Q: What does r2SCAN give for OSi₃Y (P3̄m1)?
A: The cohesive energy Ec is 5.57 eV/atom.